Calculated properties

formula; space group; system; functional; result
WTa3C3; R3m, no. 160; neutral O(i), cell size N_atoms = 28; DFT (LDA); electronic density of states near the Fermi level (within about 0.4 eV) 0.375 states/eV per atom
Sb4As2Te3S; Cm, no. 8; -; r²SCAN+D3(BJ); "electronic density of states near the Fermi level (within about 0.4 eV) 0.110 states/eV per atom; Sb2AsS2–Sb2AsTe2 mixing energy (C2/m endmembers as reference) 10.74 meV/atom"
δ′-NbN; -; Lu(Nb), 1/18 substitution; DFT-HSE06; electronic density of states near the Fermi level (within about 0.4 eV) 0.212 states/eV per atom
ZnNiPd2; P4/mmm, no. 123; -; DFT-PBEsol; electronic density of states near the Fermi level (within about 0.4 eV) 1.001 states/eV per atom
PbCu6Pt2Sr4As7; C2, no. 5; near configuration; HSE12s; electronic density of states near the Fermi level (within about 0.4 eV) 0.322 states/eV per atom
Ni4Y2Ge3Si; P-4m2, no. 115; -; DFT-HSE06; electronic density of states near the Fermi level (within about 0.4 eV) 0.382 states/eV per atom
Be3CuS4; P-43m; -; DFT-r2SCAN; "electronic density of states near the Fermi level (within about 0.4 eV) 0.524 states/eV per atom; BeS–CuS mixing energy (F-43m endmembers as reference) 82.44 meV/atom"
CrNb3; Fm-3m, no. 225; Ti(Cr), 1/8 substitution; DFT-HSE06; electronic density of states near the Fermi level (within about 0.4 eV) 0.967 states/eV per atom